DFT results

formula & space group & theory & result \\
\hline
cesium bromate & R3m, no. 160 & DFT (r2SCAN) & largest squared coupling factor of the longitudinal thickness mode 7.2 %; highest longitudinal piezoelectric charge constant 14.0 pC/N; e$_{33}$,max 0.33 C/m²; piezoelectric voltage coefficient g$_{33}$ along the direction of its maximum 264.8 mV m/N; hydrostatic piezoelectric coefficient d$_h$ 10.8 pC/N; max. piezoelectric shear coefficient d$_{shear}$ 25.5 pC/N \\
CdO$_2$C$_2$N$_2$ & P$\bar{3}$m1, no. 164 & rev-vdW-DF2 & magnetic moment 0.00 μ_B/atom \\
NBBF & Cc, no. 9 & DFT (r2SCAN) & ε$_{inf}$ 1.88 \\
NaGaS$_2$ (sodium gallium sulfide) & I$\bar{4}$2d, no. 122 & r2SCAN, of the electrons alone, at long wavelengths & refractive index (RI) 2.068; optical birefringence 0.001 \\
K$_5$SbS$_4$Cl$_2$ & Amm2, no. 38 & r2SCAN+rVV10 & D$_{calc}$ 2.25 g/cm³; formation energy with respect to competing phases 54 meV atom⁻¹; crystal binding energy relative to isolated atoms 3.29 eV atom⁻¹ \\
intermetallic Li$_2$In & Cmcm, no. 63 & DFT (r2SCAN) & highest Γ-point phonon frequency without LO–TO splitting 354 cm⁻¹; frequency of the lowest-lying optical mode 53 cm⁻¹; r.m.s. frequency √⟨ω²⟩ of the vibrational modes 239 cm⁻¹ \\
perovskite potassium nickel trifluoride & Pm$\bar{3}$m, no. 221 & r2SCAN+U & enthalpy of formation -2.67 eV atom⁻¹ \\
Cs$_3$AgO (cesium silver oxide) & Pm$\bar{3}$m, no. 221 & DFT (r2SCAN) & enthalpy of formation -0.60 eV atom⁻¹ \\